* Sn on Si's site near the interface of SiO2 on Si0.75Ge0.25(001) strained to Si, 1.1 Å into the amorphous SiO2 from interface 1, at a site bonded to 4 O: HISS (remark: one site in one model; one charge is only metastable; the same calculation in HSE06 missed its lab check) thermodynamic charge-state transition energy (0/-1) from the valence band top of Si0.75Ge0.25 2.15 eV, thermodynamic charge-state transition energy (0/-2) from the valence band top of Si0.75Ge0.25 1.58 eV
* P_Si–H near the interface of HfO2/SiO2 on Si0.75Ge0.25(001) biaxially strained to Si, d = 7.3 Å into Si0.75Ge0.25, measured from interface 1 (SiO2 on the upper (001) face of Si0.75Ge0.25): TASK (remark: one site in one model; a metastable level in HSE06; the passivant doesn't stay bonded at the defect; the same calculation in HSE06 missed its lab check) thermodynamic charge-state transition energy (+2/+1) from the valence band top of Si0.75Ge0.25 0.04 eV